{"compound": "NbB2", "space_group": "P-3m1", "system": "Bi substituting for Nb, 1 in 18", "method": "r²SCAN", "lattice constant a [Å]": 3.104, "lattice constant c [Å]": 3.400, "mean distance from the doped site to its 12 nearest neighbours [Å]": 2.550, "change in volume per atom [%]": 2.450}
{"compound": "Ni3W", "space_group": "P6_3/mmc", "method": "r²SCAN", "lattice constant a [Å]": 5.040, "lattice constant c [Å]": 4.239, "density [g/cm³]": 12.82, "mean distance to the nearest neighbour [Å]": 2.513, "shortest distance between two atoms [Å]": 2.510}
{"compound": "Eu2SiS4", "space_group": "P21/m", "system": "Lu substituting for Eu (site 2 of 2), 12.5% Lu", "method": "GGA-PBEsol", "lattice constant a [Å]": 6.418, "lattice constant b [Å]": 6.370, "lattice constant c [Å]": 7.736, "mean distance from the doped site to its 6 nearest neighbours [Å]": 2.838, "change in volume per atom [%]": -3.316}
{"compound": "Ti2WHfO8", "space_group": "P-4m2", "system": "N atom occupying an O lattice site (next to 1 Ti and 2 W), 12.5% N-doped", "method": "r²SCAN", "lattice constant a [Å]": 3.871, "lattice constant c [Å]": 9.843, "mean distance from the doped site to its 3 nearest neighbours [Å]": 1.973, "change in volume per atom [%]": 3.525}
{"compound": "Al2Ga2InP5", "space_group": "I-4m2", "system": "Se atom occupying a P lattice site (next to 2 Ga and 2 In), 20% Se-doped", "method": "r²SCAN", "lattice constant a [Å]": 3.933, "lattice constant c [Å]": 28.95, "mean distance from the doped site to its 4 nearest neighbours [Å]": 2.649, "change in volume per atom [%]": 4.579}
{"compound": "Pt5Zn", "space_group": "P4/mmm", "system": "Ni substituting for Pt (site 2 of 3), 1 in 20", "method": "r²SCAN", "lattice constant a [Å]": 2.756, "lattice constant c [Å]": 11.65, "mean distance from the doped site to its 12 nearest neighbours [Å]": 2.715, "change in volume per atom [%]": -1.157}
{"compound": "ZnCu4Ni4", "space_group": "I4/mmm", "method": "r²SCAN", "lattice constant a [Å]": 7.466, "lattice constant c [Å]": 3.578, "density [g/cm³]": 9.230, "mean distance to the nearest neighbour [Å]": 2.452, "shortest distance between two atoms [Å]": 2.411}
{"compound": "HgAl11Nb12Hf6", "space_group": "Amm2", "method": "r²SCAN", "lattice constant a [Å]": 10.40, "lattice constant b [Å]": 10.20, "lattice constant c [Å]": 10.20}
{"compound": "MnZnAsO", "space_group": "P4/nmm", "method": "r²SCAN", "lattice constant a [Å]": 3.911, "lattice constant c [Å]": 9.352}
{"compound": "Cu2ZnSnS4", "space_group": "Pmn21", "system": "In substituting for Sn, 1 in 4", "method": "r²SCAN", "lattice constant a [Å]": 7.587, "lattice constant b [Å]": 6.623, "lattice constant c [Å]": 6.312, "mean distance from the doped site to its 4 nearest neighbours [Å]": 2.470, "change in volume per atom [%]": -0.002}
{"compound": "Co2RhLa6", "space_group": "P-31m", "system": "Y atom occupying a La lattice site, 1-in-18 replacement", "method": "r²SCAN", "lattice constant a [Å]": 7.094, "lattice constant c [Å]": 6.656, "mean distance from the doped site to its 3 nearest neighbours [Å]": 2.769, "change in volume per atom [%]": -0.940}
{"compound": "AlBa4", "space_group": "I4/m", "method": "r²SCAN", "lattice constant a [Å]": 11.07, "lattice constant c [Å]": 4.290, "density [g/cm³]": 3.639, "mean distance to the nearest neighbour [Å]": 3.535, "mean distance from Al to its 8 nearest neighbours [Å]": 3.535}
{"compound": "V3C", "space_group": "Cmcm", "method": "r²SCAN", "lattice constant a [Å]": 2.978, "lattice constant b [Å]": 8.471, "lattice constant c [Å]": 6.799}
{"compound": "BiLaO4", "space_group": "I4_1/a", "method": "HSE", "lattice constant a [Å]": 5.521, "lattice constant c [Å]": 11.72, "density [g/cm³]": 7.655, "mean distance to the nearest neighbour [Å]": 2.082, "mean distance from Bi to its 4 nearest neighbours [Å]": 2.004}
{"compound": "Sn2Co", "space_group": "I4/mcm", "system": "Cr atom occupying a Co lattice site, 1-in-8 replacement", "method": "r²SCAN", "remark": "doubtful: the cells may be in different spin or electronic states, so their differences needn't come from the stated change", "lattice constant a [Å]": 6.378, "lattice constant c [Å]": 5.467, "mean distance from the doped site to its 10 nearest neighbours [Å]": 2.789, "change in volume per atom [%]": 2.857}
{"compound": "Ti4Ni2O", "space_group": "Fd-3m", "system": "Sn substituting for Ti (16-fold site), 1 in 16", "method": "GGA-PBEsol", "lattice constant a [Å]": 11.26, "mean distance from the doped site to its 2 nearest neighbours [Å]": 2.477, "change in volume per atom [%]": 1.867}